Calculated properties

Within r²SCAN+rVV10, Rh2FeGa (P4/mmm) is found to have a density of states within about 0.4 eV of the Fermi energy of 0.522 states/eV per atom, a spin polarisation in the vicinity of the Fermi level of -51.52 % and a largest single-site spin moment (m_max) of 3.369 μ_B.